When SnSi7GeC7 (R3m, No. 160) is calculated with MACE-MPA-0 (machine-learned potential), the B0 is 156 GPa.

When GaScMgO4 (R3m, No. 160) is calculated with GGA-PBE, the B0 is 156 GPa.

We ran SevenNet-l3i5 (machine-learned potential) on Al4Ni2CoPt (P4mm, No. 99) and found that its B0 is 172 GPa.

We ran PET-OMat-S (machine-learned potential) on Nb4AsP3 (C2, No. 5) and found that its B0 is 178 GPa.

We ran PET-OMat-S (machine-learned potential) on TbYZr2Ru4Cu4 (P3m1) and found that its B0 is 128 GPa.

We ran PET-MAD-S 1.6 (machine-learned potential) on Ti3Zr2HfN6 (Cm, No. 8) and found that its B0 is 228 GPa.

We ran GGA-PBE on Ti5NbN6 (P-3m1) and found that its B0 is 281 GPa.

When H4MgCdO4 (C2/m, No. 12) is calculated with SevenNet-l3i5+D3(BJ) (machine-learned potential), the B0 is 59 GPa.

We ran SevenNet-l3i5 (machine-learned potential) on RuNiAl2 (P4/mmm) and found that its B0 is 173 GPa.

We ran GGA-PBEsol on In6P5As (C222) and found that its B0 is 66 GPa.

When PbSiGeC (I212121, No. 24) is calculated with PET-OMat-S (machine-learned potential), the B0 is 70 GPa.

We ran r²SCAN on W and found that its B0 is 320 GPa. In experiments on it, the bulk modulus is 323.2 GPa (bcc).

When TlNa3Te3 (Pm-3m, No. 221) is calculated with r²SCAN, the B0 is 24 GPa.

We ran GGA-PBEsol on TiZrGe2O8 (Immm, No. 71) and found that its B0 is 220 GPa.

When Sn2TiHfS8 (C2/m, No. 12) is calculated with GGA-PBEsol, the B0 is 42 GPa.

When GaAlIn4As6 (Cm, No. 8) is calculated with GGA-PBEsol, the B0 is 59 GPa.

We ran PET-OMat-S+D3(BJ) (machine-learned potential) on GaInSe2 (P-3m1, No. 164) and found that its B0 is 30 GPa.

We ran MACE-MPA-0 (machine-learned potential) on TaAsP (C2/m, No. 12) and found that its B0 is 170 GPa.

When Cd4Te3Se (P-43m) is calculated with optB88-vdW, the B0 is 39 GPa.

We ran GGA-PBEsol on AlGa4Sb5 (Imm2, No. 44) and found that its B0 is 52 GPa.

When AuIrMn2 (P4/mmm, No. 123) is calculated with MACE-MPA-0 (machine-learned potential) (remark: not the ground state), the B0 is 141 GPa.

When V2SbTeS (P21/m, No. 11) is calculated with SevenNet-l3i5 (machine-learned potential), the B0 is 49 GPa.

When Al3Ga2P3As2 (Cm) is calculated with PET-OMat-S (machine-learned potential), the B0 is 73 GPa.

We ran GGA-PBE on NiRuGeSi (P21, No. 4) and found that its B0 is 177 GPa.

We ran MACE-MPA-0 (machine-learned potential) on CoFe2Mn2 (Cm, No. 8) and found that its B0 is 120 GPa.

When cubic perovskite HgCsCl3 is calculated with PET-MAD-S 1.6 (machine-learned potential), the B0 is 31 GPa.

We ran MACE-MPA-0 (machine-learned potential) on ZnCuBe4 (F-43m, No. 216) and found that its B0 is 150 GPa.

We ran GGA-PBE on Cs3KPt2C4 (P3m1) and found that its B0 is 34 GPa.

When Zr2SrBaO6 (Fm-3m, No. 225) is calculated with SevenNet-0 (machine-learned potential), the B0 is 155 GPa.

We ran GGA-PBEsol on K5Ba2Sb3 (I4/mmm) and found that its B0 is 16 GPa.

When NbTaP2 (Pc, No. 7) is calculated with PET-OMAD-S (machine-learned potential), the B0 is 189 GPa.

When cubic SrSnO3 (Pm-3m) is calculated with r2SCAN+D3(BJ), the B0 is 174 GPa.